At the PBEsol ΔSCF on r2SCAN+rVV10 geometries level, a surface Si atom (bonded to 4 Si, and to Cl of the adsorbate; 0.1 Å above the adsorbate-free surface's top heavy atom) beside intact adsorbed HfCl4 on clean Si(111)(2×2), adatom–rest-atom model (adsorption density 0.65 nm⁻²) (remark: its lab check passed, but had no case like this; the real surface's full reconstruction is left out; partly dissociated, with a bond stretched by over 18%; at best metastable, as a reacted form is lower) shows a core-level Si 2p3/2 binding energy (from the vacuum level of the adsorbate-free surface, calibrated to one measured line) of 105.12 eV and a core-level Si 2p3/2 binding-energy shift (relative to the substrate's own line) of 0.90 eV.

According to PBEsol ΔSCF on r2SCAN+rVV10 geometries, a surface Si atom (bonded to 3 Ge, and to Cl of the adsorbate; 0.5 Å below the adsorbate-free surface's top heavy atom) beside reacted BCl3 (split into BCl2 (on Ge) and Cl (on Si)) on p(2×2) asymmetric-dimer phase of clean Si$_{0.5}$Ge$_{0.5}$(100) (adsorption density 0.82 nm⁻²) (remark: its lab check passed, but had no case like this; one random arrangement of the alloy; other products may be lower) has a core-level Si 2p3/2 binding energy (from the vacuum level of the adsorbate-free surface, calibrated to one measured line) of 105.02 eV and a core-level Si 2p3/2 binding-energy shift (relative to the substrate's own line) of 0.73 eV.

According to r2SCAN ΔSCF on r2SCAN+rVV10 geometries, a surface Si atom (bonded to 3 N, and to C of the adsorbate; 0.2 Å below the adsorbate-free surface's top heavy atom; one of 2 alike) beside reacted Pt(MeCp)Me3 (split into C9H15Pt (on N and Si) and H (on N)) on bare β-Si3N4(0001) (coverage 0.67 per nm²) (remark: its lab check passed, but had no case like this; the surface is metastable, as it has a lower form; other products may be lower) has a core-level Si 2p3/2 binding energy (from the vacuum level of the adsorbate-free surface, calibrated to one measured line) of 107.10 eV, a core-level Si 2p3/2 binding-energy shift (relative to the substrate's own line) of 0.29 eV, an initial-state part of the Si 2p3/2 shift (relative to the substrate's own line) of 0.24 eV and a final-state (screening) part of the Si 2p3/2 shift (relative to the substrate's own line) of 0.05 eV.